cubic boron arsenide, Si$_\text{As}$, charge -1, atom: As with 4 B at 2.07 Å, 3.4 Å from the defect by PBEsol ΔSCF on r2SCAN geometries (remark: such values missed their lab check) => change in arsenic 3d binding energy from its perfect-crystal value -0.45 eV
alpha-alumina, As$_\text{O}$, charge -1, atom: As with 4 Al at 2.13 to 2.21 Å, part of the defect by r2SCAN ΔSCF (remark: such values missed their lab check) => As 3d core-level binding energy shift relative to substitutional As on the Al site in charge state +2 -9.04 eV, initial-state component of the As 3d XPS chemical shift, referenced to arsenic substituting for aluminum in the +2 charge state -9.44 eV, final-state relaxation contribution to the As 3d BE shift (reference: As on the Al sublattice at charge +2) 0.40 eV
wurtzite gallium nitride in P6$_{3}$mc, No. 186, As$_\text{N}$–As$_\text{N}$ pair, charge 0, atom: As with 4 Ga at 2.24 to 2.27 Å, part of the defect by r2SCAN ΔSCF (remark: such values missed their lab check) => As 3d core-level binding energy shift relative to substitutional As on the Ga site in charge state +2 -5.10 eV, initial-state component of the As 3d XPS chemical shift, referenced to arsenic substituting for gallium in the +2 charge state -5.14 eV, final-state relaxation contribution to the As 3d BE shift (reference: As on the Ga sublattice at charge +2) 0.04 eV
c-silicon, As$_\text{Si}$–Zn$_\text{Si}$ pair, charge -1, atom: As with 3 Si at 2.39 Å and 1 Zn at 2.46 Å, part of the defect by HSE06 ΔSCF on r2SCAN geometries (remark: such values missed their lab check; one k-point can split like atoms by about 0.3 eV) => As 3d core-level binding energy shift relative to substitutional As on the Si site in charge state +1 -1.21 eV
HfO2 on GaAs(110), As atom (bonded to 3 Ga at 2.45 to 2.51 Å; 0.6 Å into the GaAs from the interface) in a stack by PBEsol ΔSCF on HSE06 geometries (remark: atoms' shifts narrowly missed their lab check; one small model of the interface) => As 3d core-electron binding energy shift (ΔCEBE), with the GaAs interior average set to zero -0.21 eV, ΔE$_{B}$(As 3d, initial state) relative to the GaAs interior mean -0.21 eV, electronic relaxation contribution to the As 3d BE shift from the average over interior arsenic atoms of the GaAs 0.00 eV
zinc-blende gallium arsenide in F$\bar{4}$3m, No. 216, Sb$_\text{Ga}$, charge 0, atom: As with 3 Ga at 2.47 Å and 1 Sb at 2.69 Å, 2.7 Å from the defect by HSE06 ΔSCF on r2SCAN geometries (remark: such values missed their lab check; one k-point can split like atoms by about 0.3 eV) => change in arsenic 3d binding energy from its perfect-crystal value 0.14 eV
CuAu-I ordered InGaAs$_{2}$, Si$_\text{Ga}$–H$_\text{i}$ pair, In and Ga in alternate (001) planes (the real alloy is mostly random), charge 0, atom: As with 1 Ga at 2.47 Å, 2 In at 2.62 Å and 1 Si at 2.95 Å, 2.9 Å from the defect by HSE06 ΔSCF on r2SCAN geometries (remark: such values missed their lab check; one k-point can split like atoms by about 0.3 eV) => change in arsenic 3d binding energy from its perfect-crystal value -0.35 eV
Al$_{2}$O$_{3}$ film on a cation-terminated (001) In$_{0.5}$Ga$_{0.5}$As substrate, As atom (bonded to 2 Ga at 2.44 to 2.48 Å and 2 In at 2.60 to 2.64 Å; 2.1 Å into the In0.5Ga0.5As from the interface) in a stack by HSE06 ΔSCF (remark: atoms' shifts narrowly missed their lab check; one small model of the interface; the alloy is an ordered stand-in) => As 3d core-electron binding energy shift (ΔCEBE), with the In$_{0.5}$Ga$_{0.5}$As interior average set to zero -0.28 eV
alpha-quartz silica, As$_\text{Si}$–O$_\text{i}$ pair, charge +1, atom: As with 4 O at 1.67 to 1.73 Å, part of the defect by PBEsol ΔSCF on r2SCAN geometries (remark: such values missed their lab check) => As 3d core-level binding energy shift relative to substitutional As on the Si site in charge state +1 -0.13 eV
C in Fd-3m, As on C's site next to interstitial H, charge 0, atom: As with 1 H at 1.44 Å and 4 C at 1.79 to 1.84 Å, part of the defect by HSE06 ΔSCF on r2SCAN geometries (remark: such values missed their lab check) => As 3d core-level binding energy shift relative to substitutional As on the C site in charge state +1 -2.73 eV
baddeleyite (zirconia), As$_\text{O}$, charge +1, on the O site with 3 Zr at 2.05 to 2.16 Å, atom: As with 2 O at 1.97 to 2.48 Å and 4 Zr at 2.54 to 2.79 Å, part of the defect by HSE06 ΔSCF on r2SCAN geometries (remark: such values missed their lab check) => As 3d core-level binding energy shift relative to substitutional As on the Zr site in charge state +1 -4.02 eV
Ga-terminated GaAs(001) capped with Al$_{2}$O$_{3}$, As atom (bonded to 4 Ga at 2.46 to 2.54 Å; 1.7 Å into the GaAs from the interface) in a stack by PBEsol ΔSCF on HSE06 geometries (remark: atoms' shifts narrowly missed their lab check; one small model of the interface) => As 3d core-electron binding energy shift (ΔCEBE), with the GaAs interior average set to zero 0.04 eV, ΔE$_{B}$(As 3d, initial state) relative to the GaAs interior mean 0.02 eV, electronic relaxation contribution to the As 3d BE shift from the average over interior arsenic atoms of the GaAs 0.02 eV